Computed values

1. CaZnTi2O6 [No. 137]: r²SCAN ΔHf -3.04 eV atom⁻¹